Simulation summary

compound; space group; case; functional; remark; transverse orbital magnetoresistance Δρ/ρ (averaged over three axes, with field times mean free path at 100 T nm) [%]; transverse orbital magnetoresistance Δρ/ρ (averaged over three axes, with field times mean free path at 1000 T nm) [%]; longitudinal orbital magnetoresistance Δρ/ρ (averaged over three axes, with field times mean free path at 100 T nm) [%]; longitudinal orbital magnetoresistance Δρ/ρ (averaged over three axes, with field times mean free path at 1000 T nm) [%]
C15 HfNi2; -; r2SCAN structure; PBEsol + Boltzmann transport with a constant mean free path; not checked against measurements; 1.6; 49; 0.48; 6.4
Zr7P4; C2/m, no. 12; r2SCAN structure, axes b < c < a; PBEsol + Boltzmann transport with a constant mean free path; not checked against measurements; 4.4; 99; 2.2; 33
CaPtSi; P21/c, no. 14; r2SCAN structure, axes b < a < c; r²SCAN + Boltzmann transport with a constant mean free path; not checked against measurements; 1.3; 60; 0.48; 13
TaFeP; Pnma, no. 62; r2SCAN structure, axes b < a < c; HSE06 + Boltzmann transport with a constant mean free path; not checked against measurements; 1.1; 46; 0.40; 9.9
rutile tantalum(IV) oxide; P42/mnm, no. 136; r2SCAN structure; r²SCAN with spin–orbit coupling + Boltzmann transport with a constant mean free path; "not checked against measurements; the lattice has imaginary phonons at 295 K in one or more functionals"; 0.32; 17; 0.16; 7.8
BaAl2; Fd-3m, no. 227; r2SCAN structure; r²SCAN + Boltzmann transport with a constant mean free path; not checked against measurements; 1.3; 41; 0.47; 7.6
ZrCu2Zn; Fm-3m, no. 225; r2SCAN structure; r²SCAN with spin–orbit coupling + Boltzmann transport with a constant mean free path; not checked against measurements; 0.94; 46; 0.24; 5.2
Zr5AlPb3; P63/mcm; r2SCAN structure; HSE06 + Boltzmann transport with a constant mean free path; not checked against measurements; 4.0; 77; 1.6; 24
pentamagnesium digallide (Mg5Ga2); Ibam, no. 72; r2SCAN structure, axes c < a < b; LAK + Boltzmann transport with a constant mean free path; not checked against measurements; 4.3; 74; 2.2; 28
antiperovskite Ca3TlN; -; r2SCAN structure; r²SCAN + Boltzmann transport with a constant mean free path; not checked against measurements; 1.0; 25; 0.058; 1.3
Zr2NiAs2; P63/mmc, no. 194; r2SCAN structure; LAK + Boltzmann transport with a constant mean free path; not checked against measurements; 3.1; 110; 1.4; 19
A15 V3Sb; Pm-3n; r2SCAN structure; r²SCAN + Boltzmann transport with a constant mean free path; not checked against measurements; 5.1; 110; 1.8; 21
Pt2Sn3; P63/mmc, no. 194; r2SCAN structure; r²SCAN with spin–orbit coupling + Boltzmann transport with a constant mean free path; not checked against measurements; 1.9; 65; 0.51; 9.2
Li2Pd; P6/mmm, no. 191; r2SCAN structure; LAK + Boltzmann transport with a constant mean free path; "not checked against measurements; the lattice has imaginary phonons at 295 K in one or more functionals"; 0.35; 17; 0.15; 6.8
cubic perovskite BaNbO3; Pm-3m, no. 221; r2SCAN structure; PBEsol + Boltzmann transport with a constant mean free path; not checked against measurements; 0.38; 13; 0.14; 2.0
BaTaSe3; P63/mmc, no. 194; r2SCAN structure; r²SCAN with spin–orbit coupling + Boltzmann transport with a constant mean free path; "not checked against measurements; without dispersion, so weakly bound layers or chains may lie too far apart"; 1.4; 36; 0.17; 4.4